Crystal, Symmetry, System, Method, Remark, Result
"TiO2 (anatase, 16 f.u.) with Ti partially replaced by 1 Y and 1 Sb", -, "lowest-energy configuration found, relaxed to zero stress, space group C2, parent anatase axes with a ≤ b, single domain at 0 K and constant strain", LDA, "the same calculation in r2SCAN+rVV10 missed its lab check; the cell is polar, so this may be a frozen ferroelectric's response", lowest principal static dielectric constant 22.8; intermediate principal static dielectric constant 69.2; maximum principal static relative permittivity 75.8
"rutile GeO2, clean (110) surface", -, "ordered monolayer of the amine C4H11N (R-NH2 → RNH2*, R = butyl), 3.74 molecules/nm², 2 per cell", rev-vdW-DF2, this kind of calculation missed its lab check; sensitive to the slab's thickness; such changes were mostly too negative, "work function shift relative to the uncoated surface, from the vacuum potential step in the absence of band bending -3.24 eV"
bare (010)-oriented β-Ga2O3 surface, -, "O atom (in CHO2; bonded to C, and to Ga of the surface; one of 2 alike) of reacted HCOOH (split into CHO2 (on Ga) and H (on O)), surface coverage 0.73 nm⁻²", HSE06 ΔSCF on r2SCAN+rVV10 geometries, "not checked against measurements; the surface is metastable, as it has a lower form; other products may be lower", O 1s core-level shift (CLS) from the line of O bound to C in gas-phase HCOOH 0.01 eV
amorphous In-Ga-Zn oxide (In:Ga:Zn = 2:3:1), -, "Zn atom (bonded to 5 O; 3.70 Å from the defect) at interstitial H (charge +1; as a hydroxyl; nearest metals Ga at 2.6 Å, Ga at 2.6 Å, In at 2.7 Å, Zn at 2.8 Å and Ga at 2.8 Å)", LAK on r2SCAN geometries, such values missed their lab check; a learned potential made the glass; includes a lasting rearrangement of the glass, ⁶⁷Zn C_Q 18.9 MHz
AlH(CH3)2* → Al(CH3)2* + H* step on Al-terminated RuAl(100) at a CO precoverage of 11.2 nm⁻², -, simulation cell of 1.07 nm² in the surface plane, RPBE//rev-vdW-DF2, "this method puts whole depositions too far uphill; an adsorbed state may be short-lived; the layer rearranges into a higher form than its reference, and a lower one may exist", "reaction energy relative to isolated adsorbed species, without coadsorbate interactions 2.14 eV"
gas-phase ligand exchange Ru(dmpd)2 + AlCl3 → Ru(dmpd)Cl + Al(dmpd)Cl2, -, "dmpd: 2,4-dimethylpentadienyl", ωB97X-D3(BJ), -, entropy of reaction at 298 K and 1 bar 59.4 J/(mol K); vibrational zero-point term in ΔrH -6.5 kJ/mol
"clean (010)-oriented NiSi surface (Pnma convention, b shorter than a and c)", -, "O atom (bonded to C; one of 2 alike) of intact adsorbed CoCp(CO)2, surface coverage 0.89 nm⁻²", PBEsol ΔSCF on r2SCAN+rVV10 geometries, "not checked against measurements; the thin slab distorts; the surface is metastable, as it has a lower form; partly dissociated, with a bond stretched by over 18%", "EB(O 1s) plus adsorbate-free surface work function, minus EB of O bonded to C in gaseous CoCp(CO)2 -2.52 eV"
α-Al2O3, "R-3c, rhombohedral", "Ca_Al–Zr_Al, charge -1, spin 1/2, about C3 symmetry, nucleus: O with 4 Al at 1.83 to 1.99 Å, 4.36 Å from the atom with the most spin, mean of 3 alike", HSE06, -, ¹⁷O A_iso -1.36 MHz; A_dip(¹⁷O) (A∥ = A_iso + 2A_dip) -0.23 MHz; eQV_zz/h at the ¹⁷O nucleus 2.14 MHz; EFG asymmetry parameter η 0.22; local spin population from Voronoi analysis 0.001 electrons